First-principles data

[PBEsol] La₂Sn₂Zr (space group Immm, no. 71): lowest optical-branch frequency at the BZ center (negative for an imaginary mode) = 66.75 1/cm
[PBEsol] Au₈Ge (space group I4/mmm, no. 139): lowest optical-branch frequency at the BZ center (negative for an imaginary mode) = 41.98 1/cm
[PBEsol] ClGaH₄Na₂O₄ (space group P4/nmm, no. 129): lowest optical-branch frequency at the BZ center (negative for an imaginary mode) = 70.27 1/cm, average high-frequency dielectric constant = 2.517, n_avg (long-wavelength limit, mean over directions) = 1.587, birefringence n∥ − n⊥ relative to the optic axis = -0.022
[PBEsol] TaCoRu (space group P63/mmc): lowest optical-branch frequency at the BZ center (negative for an imaginary mode) = 88.53 1/cm
[PET-OMAD-S (machine-learned potential)] Y4PbPTe2 (space group Imma): lowest optical-branch frequency at the BZ center (negative for an imaginary mode) = 47.04 1/cm
[PET-OMat-S (machine-learned potential)] B4P2AsSb (space group P3m1): lowest optical-branch frequency at the BZ center (negative for an imaginary mode) = 96.19 1/cm
[PET-OMat-S (machine-learned potential)] CSnY₂ (space group P6₃/mmc, no. 194): lowest optical-branch frequency at the BZ center (negative for an imaginary mode) = 43.92 1/cm
[PBEsol] Ta4VFe5 (space group P4/mmm): lowest optical-branch frequency at the BZ center (negative for an imaginary mode) = 46.34 1/cm
[SevenNet-l3i5 (machine-learned potential)] AuLa₂Li₅Y₄ (space group I4/mmm, no. 139): lowest optical-branch frequency at the BZ center (negative for an imaginary mode) = -32.31 1/cm
[vdW-DF3-opt2] Ba₃Bi₄Cu₂Mg₂ (space group P3̄m1, no. 164): lowest optical-branch frequency at the BZ center (negative for an imaginary mode) = 32.37 1/cm
[SevenNet-0 (machine-learned potential)] F₆LiRbRh (space group P312, no. 149): lowest optical-branch frequency at the BZ center (negative for an imaginary mode) = 54.61 1/cm
[PBEsol] H₈Mn₃O₁₂P₂ (space group P2₁/c, no. 14) (remark: not the ground state): lowest optical-branch frequency at the BZ center (negative for an imaginary mode) = 74.03 1/cm
[PET-OMat-S (machine-learned potential)] AgAl₆Co₅ (space group Cmmm, no. 65): lowest optical-branch frequency at the BZ center (negative for an imaginary mode) = 111.9 1/cm
[PET-MAD-S 1.6+D3(BJ) (machine-learned potential)] ordered Cd₀.₈Mg₀.₂S (space group I4̄m2, no. 119): lowest optical-branch frequency at the BZ center (negative for an imaginary mode) = 40.76 1/cm
[SevenNet-0 (machine-learned potential)] Co₃Re₂Zn (space group P3̄m1, no. 164) (remark: doubtful: this method may have relaxed the cell to another structure than the given one): lowest optical-branch frequency at the BZ center (negative for an imaginary mode) = 37.76 1/cm
[PET-MAD-S 1.6 (machine-learned potential)] Ca2Au2Ag3 (space group C2/m): lowest optical-branch frequency at the BZ center (negative for an imaginary mode) = 53.62 1/cm
[MACE-MPA-0 (machine-learned potential)] B₂O₅Sr₂ (space group Immm, no. 71): lowest optical-branch frequency at the BZ center (negative for an imaginary mode) = -103.1 1/cm
[PET-MAD-S 1.6 (machine-learned potential)] Zn4Be3Se3Te4 (space group R3m): lowest optical-branch frequency at the BZ center (negative for an imaginary mode) = 30.21 1/cm
[PBEsol] ClCu₃I₂ (space group Imm2, no. 44): lowest optical-branch frequency at the BZ center (negative for an imaginary mode) = 40.67 1/cm
[MACE-MPA-0 (machine-learned potential)] In₅NiPd₈ (space group Amm2, no. 38): lowest optical-branch frequency at the BZ center (negative for an imaginary mode) = 26.11 1/cm
[r2SCAN+D3(BJ)] CH4 (space group I-43m), at 1 GPa (remark: doubtful: two programs disagree under rVV10): lowest optical-branch frequency at the BZ center (negative for an imaginary mode) = 238.8 1/cm
[PET-MAD-S 1.6 (machine-learned potential)] ordered MgHf₀.₅Zr₀.₅Sb₂ (space group P2/m, no. 10): lowest optical-branch frequency at the BZ center (negative for an imaginary mode) = -29.06 1/cm
[PBEsol] Ca2ZrO4 (space group I4/mmm): lowest optical-branch frequency at the BZ center (negative for an imaginary mode) = -140.3 1/cm, average high-frequency dielectric constant = 4.301, n_avg (long-wavelength limit, mean over directions) = 2.074, birefringence n∥ − n⊥ relative to the optic axis = 0.060
[LDA] ordered Si₀.₂₅Ge₀.₇₅ (space group P4̄m2, no. 115): lowest optical-branch frequency at the BZ center (negative for an imaginary mode) = 84.45 1/cm